Calculated properties

Compound	Case	Functional	Remark	Result
gaseous Si(NiPr2)	name: (diisopropylamido)silicon	ωB97M-V//ωB97X-D3(BJ)	a ground state's spin is unsure; more diffuse functions might bind the anion more	Si 3p character of the excess-electron orbital in the relaxed anion 81 %; N 2p character of the excess-electron orbital in the relaxed anion 12 %; fraction of the excess-electron orbital not spanned by the occupied free-atom shells at the anion equilibrium geometry 5 %; r_rms of the extra electron's orbital in the relaxed anion 2.3 Å
Zr(NEtMe)4 adsorbed on TiN(111), with a full layer of O in the places of the next N	molecular adsorbate, areal density 0.68 nm⁻²	vdW-DF2	not checked against measurements; an idealized termination; a bond of the surface opens	energy of adsorption, negative when adsorption is favorable -2.45 eV
reaction Ru(EtCp)2* → Ru(EtCp)* + (EtCp)* on Ru(0001) precovered with 3.8 NH per nm²	1.59 nm² of surface per periodic cell	harmonic transition-state theory on r2SCAN+rVV10//rev-vdW-DF2	the same calculation in rev-vdW-DF2 missed its lab check on clean surfaces' barriers; a lower path, on which other bonds change too, may exist; the path may rise further; only an estimate, as no saddle converged; may be too fast, as any rise to the separated fragments isn't counted	200 °C forward rate constant, log10(k/s⁻¹) -7.4; 300 °C forward rate constant, log10(k/s⁻¹) -3.7; 400 °C forward rate constant, log10(k/s⁻¹) -1.1; log10 of the unblocked reaction probability per gas-surface encounter at 300 °C (no blocking by the layer) -9.7
Σ51 (551)[1-10] symmetric tilt grain boundary in fcc Ag	-	r2SCAN meta-GGA	this method missed its lab check	specific grain boundary energy 0.457 J/m^2; V_exc per unit area 0.29 Å
4-layer WSe2 with mixed R- and H-type stacking (AbA BcB CbC BcB)	anion positions in capital letters, lowest atomic plane first	HSE06 on r2SCAN+rVV10 geometries	not checked against measurements	calculated VBM–CBM gap 1.66 eV
amorphous SiO2 with 4.1 OH per nm²	reaction C5H13O2Si* + H2 → C5H14O2Si + H* at a full inhibitor layer of trimethoxy(propyl)silane (bound by Si(nPr)(OMe)3 + H* → SiC5H13O2* + CH4O; 2.8 per nm²), 1.45 nm² cell, gas at 10 Pa	transition-state theory on ωB97M-V//r2SCAN+rVV10	r2SCAN+rVV10 missed its lab check on layers' densities and losses; one patch of a glass that a learned potential made; the loss may only thin the layer; the slab has a lower form	log10 of the net rate per site in s⁻¹ at 150 °C, for this reaction in the absence of competing ones -30.0; log10 of the net rate per site in s⁻¹ at 250 °C, for this reaction in the absence of competing ones -23.9; log10 of the net rate per site in s⁻¹ at 350 °C, for this reaction in the absence of competing ones -19.7; log10 of the net rate per site in s⁻¹ at 450 °C, for this reaction in the absence of competing ones -16.7
a-In–Ga–Zn–O with cation ratio In:Ga:Zn = 2:1:1	In atom (bonded to 5 O; 3.78 Å from the defect) at an O vacancy holding one H (charge +1; as H on metal; the missing O was bonded to 1 In, 1 Ga and 1 Zn; nearest metals Ga at 1.8 Å, In at 2.3 Å, Zn at 2.6 Å, Ga at 3.3 Å and Zn at 3.5 Å)	LAK on r2SCAN geometries	such values missed their lab check, which had only other elements; a learned potential made the glass	¹¹⁵In nuclear quadrupole coupling constant (C_Q) 184 MHz
dissociation of adsorbed SiBr3Cl into SiBr3* and Cl* on Si-terminated C54 TiSi2(111)	-	rev-vdW-DF2	-	d(Cl–Si) at the transition state for the bond being cleaved 2.23 Å; abs(ν_imag) at the TS, rigid slab 65 cm⁻¹; Bader charge on the adsorbate in the transition state (net) -0.36 e; ΔE_ZPE‡ for the forward reaction -0.03 eV